Calculated properties

We ran rev-vdW-DF2//r2SCAN+rVV10 on the reaction H* + H* → H2(g) (recombinative desorption) at neighbouring atoms of two dimers in one row (Si-H and Si-H) on H-covered Si(001)-2×1, strained by +3.0% in its plane (2.51 nm² cell) (remark: r2SCAN+rVV10 missed its lab check on barriers) and found that its activation barrier is 2.10 eV, its reverse barrier (from the adsorbed products) is -0.04 eV and its overall barrier (largest rise from any state to a later one, desorption included) is 2.20 eV. When the reaction Ge-H* + Hf(NEtMe)4 → Ge-Hf(NEtMe)3* + HNEtMe (ligand exchange on a hydrogen-ended surface) on Ge(100) (2×1) surface with two H per dimer, one on each dimer atom (1.28 nm² surface cell) is calculated with HSE06-D3(BJ)//r2SCAN+rVV10 (remark: not checked against measurements; a lower path may exist), the activation barrier (from the adsorbed state) is 0.37 eV, the transition-state energy (relative to the separated reactants) is -0.66 eV, the reverse barrier (from the adsorbed products) is 0.53 eV and the overall barrier (largest rise from any state to a later one, desorption included) is 0.37 eV. When the ligand transfer F* + TiCl4 → Cl* + TiFCl3, which hands Cl to a top Ga atom (originally bonded to 3 F and 2 O; already with 1 Cl in place of as many F) on fluorinated (010)-oriented beta-phase Ga2O3, fluorine areal density 11.6×10¹⁴ cm⁻² (1.37 nm² surface cell) is calculated with rev-vdW-DF2//r2SCAN+rVV10 (remark: r2SCAN+rVV10 missed its lab check on barriers; a higher saddle may lie on the way; a lower path may exist; the surface is metastable, as it has a lower form), the activation barrier (from the adsorbed state) is 0.72 eV, the transition-state energy (relative to the separated reactants) is -0.26 eV and the reverse barrier (from the adsorbed products) is 0.65 eV. We ran optB88-vdW//r2SCAN+rVV10 on the reaction C11H19O2* + H2 → Hthd + H* at a full inhibitor layer of 2,2,6,6-tetramethyl-3,5-heptanedione (enol) (bound by Hthd + OH* → C11H19O2* + H2O; 1.4 per nm²) on a-SiO2 (4.1 OH/nm²) (1.45 nm² supercell) (remark: r2SCAN+rVV10 missed its lab check on layers' densities and losses; one patch of a glass that a learned potential made; the reference surface relaxed to a lower form; the slab has a lower form) and found that its activation barrier (from the adsorbed state) is 1.97 eV, its transition-state energy (relative to the separated reactants) is 1.87 eV, its reaction energy (from the separated reactants to the adsorbed products) is 0.58 eV, its reaction energy (from the separated reactants to the separated products) is 1.79 eV and its desorption energy of the gaseous product is 1.21 eV. When the reaction C2H3O2* + H2O → AcOH + OH* at a full inhibitor layer of acetic acid (bound by AcOH + OH* → C2H3O2* + H2O; 5.4 per nm²) on a-Al2O3 (7.2 OH/nm²) (1.11 nm² supercell) is calculated with ωB97M-V//r2SCAN+rVV10 (remark: r2SCAN+rVV10 missed its lab check on layers' densities and losses; a higher saddle may lie on the way; one patch of a glass that a learned potential made; the slab has a lower form; the top comes before the co-reactant splits), the activation barrier (from the adsorbed state) is 1.41 eV and the transition-state energy (relative to the separated reactants) is 0.45 eV. When the etch step *RhCl + *Cl → RhCl2(g) (the Rh is an adatom, and takes Cl from the terrace) on Rh(111) with 4.0 Cl/nm² on the terrace (0.99 nm² surface cell) is calculated with RPBE//r2SCAN+rVV10 (remark: not checked against measurements; a higher saddle may lie on the way; its electronic state is in doubt; r2SCAN+rVV10's magnetism here may be an artefact), the activation barrier is 0.06 eV and the reverse barrier (from the adsorbed products) is 0.36 eV. When the etch step (*N)2(*NH)Si(SH) + HF(g) → (*N)2SiF(SH) + *NH2 (HF breaking the Si-N back bond (to *NH)) on β-Si3N4(0001) surface with 6.0 NH2 groups and 6.0 NH groups per nm² (1.50 nm² surface cell) is calculated with RPBE//r2SCAN+rVV10 (remark: r2SCAN+rVV10 missed its lab check on barriers), the activation barrier (from the adsorbed state) is 2.29 eV, the transition-state energy (relative to the separated reactants) is 1.89 eV and the reverse barrier (from an intermediate) is 0.86 eV. When the ligand transfer F* + Hacac → acac* + HF, which hands acac to a top Mg atom (originally bonded to 5 F) on MgF2(110) (1.58 nm² surface cell) is calculated with HSE06-D3(BJ)//r2SCAN+rVV10 (remark: r2SCAN+rVV10 missed its lab check on barriers; a lower path may exist; no saddle was found; the product has a lower form), the activation barrier (from the adsorbed state) is 2.23 eV. We ran r2SCAN+rVV10 on the reaction Si2H6(g) → SiH3* + SiH3* (dissociative adsorption) at the two atoms of one dimer (bare Si and bare Si) on H-passivated Si(001)-2×1, except at the reaction site, with a single Sn atom in the closest non-bonded top-layer site of the same type (2.36 nm² surface cell) (remark: this method missed its lab check on barriers) and found that its activation barrier (from the adsorbed state) is 0.53 eV, its transition-state energy (relative to the separated reactants) is 0.07 eV, its reverse barrier is 2.75 eV and its overall barrier (largest rise from any state to a later one) is 0.53 eV. When the reaction Hhfac → C5HF6O2* + H* (by C-H scission; Hhfac = hexafluoroacetylacetone (enol)) on bare tungsten(110) (1.13 nm² supercell) is calculated with r2SCAN+rVV10 (remark: this method missed its lab check on barriers), the activation barrier (from the adsorbed state) is 1.19 eV and the transition-state energy (relative to the separated reactants) is -2.57 eV. When the reaction Si (adatom) + Ge (top layer) → Si (top layer) + Ge (adatom) (an adatom's exchange into the top layer) on clean Si(001)-(2×1) surface with Ge as the topmost atomic layer (2.36 nm² surface cell) is calculated with rev-vdW-DF2//r2SCAN+rVV10 (remark: not checked against measurements), the activation barrier is 0.78 eV and the reverse barrier is 0.87 eV. When the reaction butanal → butanal* (bound by its C and its O) on a-TiO2 (4.1 OH/nm²) (1.46 nm² supercell) is calculated with ωB97M-V//r2SCAN+rVV10 (remark: r2SCAN+rVV10 missed its lab check on barriers; one patch of a glass that a learned potential made), the activation barrier (from the adsorbed state) is 0.57 eV and the transition-state energy (relative to the separated reactants) is -0.67 eV.